## monoclinic Bi₂LiNbO₆ (space group Pm), biaxial ε∥ = +2%, (010) plane
PBEsol results
direction-averaged hole mass mh (harmonic mean): 2.674 m0
strain energy: 1.257 meV/atom
mean in-plane normal stress in the tension-positive convention: 0.942 GPa

## monoclinic Ga₂InO₆Sc (space group Cm), (001) in-plane biaxial strain of +2%, no out-of-plane cell relaxation
LDA results
remark: doubtful
direction-averaged hole mass mh (harmonic mean): 1.002 m0

## Pb3TeO6 (space group Cmcm)
r²SCAN+rVV10 results
remark: doubtful
direction-averaged hole mass mh (harmonic mean): 2.679 m0

## rock-salt SrSe (space group Fm-3m), +3% biaxial strain in the (001) plane
GLLB-SC results
direction-averaged hole mass mh (harmonic mean): 0.546 m0

## Be3HgO4 (space group I-42m)
PBE results
remark: doubtful
direction-averaged hole mass mh (harmonic mean): 2.034 m0

## tetragonal NbO₄Sc (space group P4̄m2)
PBE results
direction-averaged hole mass mh (harmonic mean): 1.417 m0

## YSc5N6 (space group P2/m)
LAK results
direction-averaged hole mass mh (harmonic mean): 0.360 m0

## trigonal Ga₂InN₆Sc₃ (space group P3m1)
r2SCAN results
direction-averaged hole mass mh (harmonic mean): 0.649 m0

## monoclinic AlCl₃ (space group C2/m), biaxial ε∥ = -1.2%, (001) plane
LDA results
direction-averaged hole mass mh (harmonic mean): 1.498 m0

## tetragonal MgO₆Ta₂ (space group P4₂/mnm)
GLLB-SC results
direction-averaged hole mass mh (harmonic mean): 1.896 m0

## baddeleyite-type NOTa, uniaxial [001] strain of -3.6%, laterally clamped
PBE results
direction-averaged hole mass mh (harmonic mean): 1.252 m0
strain energy: 22.02 meV/atom
uniaxial stress (tension positive): -17.62 GPa

## monoclinic Al₂GaInO₆ (space group Cm), biaxial ε∥ = +1.5%, (010) plane
PBEsol results
direction-averaged hole mass mh (harmonic mean): 3.402 m0
strain energy: 4.521 meV/atom
mean in-plane normal stress in the tension-positive convention: 4.815 GPa